Calculated properties

Within r2SCAN, the 12 non-hydroxyl O atoms (those within 4 Å of the defect) at interstitial H (charge +1; as a hydroxyl; nearest metals Zn at 2.2 Å, Ga at 2.4 Å, In at 2.7 Å, Ga at 2.8 Å and In at 2.9 Å) in am-InGaZnO4 (remark: not checked against measurements; a learned potential made the glass; without the cell's charged background, about 0.2 eV higher per unit of positive charge) is found to have an average initial-state O 1s BE shift vs. the same atoms in the defect-free cell of 0.10 eV.